| compound | symmetry | system | method | remark | result |
|---|---|---|---|---|---|
| Ru$_2$Ga | P2$_1$/m | - | HSE06 | - | N(E) within ~0.4 eV of E$_F$ 0.562 states/eV per atom |
| Pt$_2$In$_3$ | P-3m1 | Pb substitutional on In (6-fold site), 1 in 18 | HISS | - | N(E) within ~0.4 eV of E$_F$ 0.201 states/eV per atom |
| Pt$_3$In$_7$ | Im-3m | Ti substitutional on In (4-fold site), 1 in 28 | r²SCAN | - | N(E) within ~0.4 eV of E$_F$ 0.326 states/eV per atom |
| Ruddlesden–Popper Sr$_4$Cr$_3$O$_{10}$ | - | N substitutional on O (site 2 of 4), 10% N | optPBE-vdW | not the ground state | N(E) within ~0.4 eV of E$_F$ 0.372 states/eV per atom; spin polarization near the Fermi level 89.16 %; total spin moment m$_s$ of the cell 4.953 μB; largest atomic spin magnetic moment 2.025 μB |
| Ir$_2$RhGa$_4$ | I4/mmm | - | PBEsol | - | N(E) within ~0.4 eV of E$_F$ 0.432 states/eV per atom |
| NaBaNb$_2$O$_6$ | Cmmm | - | HISS+SOC | - | N(E) within ~0.4 eV of E$_F$ 0.162 states/eV per atom |
| Co3Pt2Ni3 | P-4m2 | neutral Pt-on-Co antisite (next to 2 Co, 6 Ni and 4 Pt), 32-atom cell | r²SCAN | - | N(E) within ~0.4 eV of E$_F$ 0.848 states/eV per atom; spin polarization near the Fermi level -65.58 %; total spin moment m$_s$ of the cell 35.02 μB; largest atomic spin magnetic moment 2.148 μB |
| Nb$_2$W$_2$S$_7$Te | P3m1 | Sb substitutional on Nb (3-fold site), 16.7% Sb | OFR2 | - | N(E) within ~0.4 eV of E$_F$ 0.343 states/eV per atom |
| RbIn4 | I4/mmm | neutral In vacancy (4-fold site), 25-atom cell | r2SCAN+SOC | - | N(E) within ~0.4 eV of E$_F$ 0.370 states/eV per atom |
| NiAs-type aluminium phosphide | P6$_3$/mmc | - | AM05 | - | N(E) within ~0.4 eV of E$_F$ 0.191 states/eV per atom |
| TaRuPtPd | Pmmm | neutral Ru-on-Ta antisite, 32-atom cell | PBEsol | - | N(E) within ~0.4 eV of E$_F$ 0.800 states/eV per atom |
| Pd13Au3 | Amm2 | - | PBEsol | - | N(E) within ~0.4 eV of E$_F$ 1.531 states/eV per atom |
| NbB$_3$ | C2/c | W substitutional on Nb, 25% W | WC | - | N(E) within ~0.4 eV of E$_F$ 0.257 states/eV per atom |
| Ta$_3$Co | Pm-3n | Ni substitutional on Co, 1 in 8 | PBEsol | - | N(E) within ~0.4 eV of E$_F$ 0.799 states/eV per atom |
| Ti$_3$WFe$_2$ | P4/mmm | - | PBEsol | - | N(E) within ~0.4 eV of E$_F$ 0.685 states/eV per atom |
| Hf$_4$SSe$_3$Te$_4$ | Pm | neutral Hf vacancy (site 2 of 4), 24-atom cell | rVV10 | doubtful: the cell, or its vacuum, may be too small for this result | N(E) within ~0.4 eV of E$_F$ 0.356 states/eV per atom |
| Ca$_2$Ir$_2$O$_7$ | I4$_1$/amd | S substitutional on O (next to 2 Ir), 1 in 28 | HSE12 | doubtful: the cell isn't fully relaxed | N(E) within ~0.4 eV of E$_F$ 0.139 states/eV per atom |
| Ca$_2$Pd$_3$Si | R-3m | - | PBEsol | - | N(E) within ~0.4 eV of E$_F$ 0.371 states/eV per atom |
| TiCu$_8$ | I4/mmm | Ag substitutional on Cu (next to 10 Cu and 2 Ti), 1 in 24 | r2SCAN-L | - | N(E) within ~0.4 eV of E$_F$ 0.654 states/eV per atom |
| Pt5Cu7 | P3m1 | Li substituting for Cu (site 6 of 7), 4.76% Li | r²SCAN | - | N(E) within ~0.4 eV of E$_F$ 0.478 states/eV per atom |
| Co$_3$Ga$_2$Ge | Cmmm | Al substitutional on Ge, 1 in 4 | r²SCAN | - | N(E) within ~0.4 eV of E$_F$ 0.412 states/eV per atom; spin polarization near the Fermi level 24.36 %; total spin moment m$_s$ of the cell 6.997 μB; largest atomic spin magnetic moment 0.722 μB |
| Nb$_4$IrRhAl$_6$ | P-3m1 | - | PBEsol | - | N(E) within ~0.4 eV of E$_F$ 0.547 states/eV per atom; alloy formation enthalpy from the P63/mmc parent compounds Nb$_2$IrAl$_3$ and Nb$_2$RhAl$_3$ 0.364 meV atom⁻¹ |
| ScZrSnC | P-3m1 | neutral Sn vacancy, 32-atom cell | HSE06 | - | N(E) within ~0.4 eV of E$_F$ 0.355 states/eV per atom |
| Sc$_6$MnGa$_5$ | Immm | Zr substitutional on Sc (next to 6 Ga, 2 Mn and 6 Sc), 1 in 12 | r²SCAN | - | N(E) within ~0.4 eV of E$_F$ 0.358 states/eV per atom |
| MoIr$_2$Al | P4/mmm | - | HSE06 | - | N(E) within ~0.4 eV of E$_F$ 0.232 states/eV per atom |
| Ta$_4$Nb$_2$VC$_7$ | R3m | - | r²SCAN | - | N(E) within ~0.4 eV of E$_F$ 0.362 states/eV per atom |
| NbSn2S4Se2 | C2/m | - | r²SCAN | - | N(E) within ~0.4 eV of E$_F$ 0.280 states/eV per atom |
| Sc$_2$Mn$_3$Fe | P6$_3$/mmc | neutral Sc-on-Fe antisite, 36-atom cell | PBEsol | - | N(E) within ~0.4 eV of E$_F$ 1.117 states/eV per atom; spin polarization near the Fermi level 2.43 %; total spin moment m$_s$ of the cell 5.026 μB; largest atomic spin magnetic moment 0.979 μB |
| CuAl$_5$ | P-6m2 | neutral Al vacancy (site 2 of 3), 24-atom cell | LAK | - | N(E) within ~0.4 eV of E$_F$ 0.366 states/eV per atom |
| Ti2Mo3Si4 | P21/c | - | LDA | - | N(E) within ~0.4 eV of E$_F$ 0.724 states/eV per atom |
| La$_3$Cu$_4$Zn$_7$ | C2/m | neutral La vacancy (site 1 of 2), 28-atom cell | PBEsol | doubtful: it relaxed to a cell whose proportions differ from the given one's by over 8% | N(E) within ~0.4 eV of E$_F$ 0.531 states/eV per atom |
| Hf6Zr2N | Fm-3m | - | PBEsol | - | N(E) within ~0.4 eV of E$_F$ 1.028 states/eV per atom |